Formula & Space group & System & Theory & γ$_{surf}$ [J/m^2] \\
\hline
L12 Pt3Sn & Pm-3m & (311) surface, 7.2 Å film & PET-MAD-S 1.6 (machine-learned potential) & 1.60 \\